Calculated properties

Compound	Symmetry	System	Functional	Computed energy band gap [eV]
CGe6Si3	R3m, no. 160	under biaxial strain of +2.4% in the (0001) plane	GGA-PBEsol	0.00